Computed values

* Ruddlesden-Popper Ba₂ZrO₄: PBEsol calculated bandgap energy 3.04 eV
* W₂TeO₉ (space group Imma), Imma ordering, 67% unlike pairs: HSEsol calculated bandgap energy 2.78 eV